{"formula": "amorphous Cu59Zr41", "xc": "r²SCAN", "remark": "a learned potential made the glass", "Kubo-Greenwood resistivity at 300 K [μΩ cm]": 173}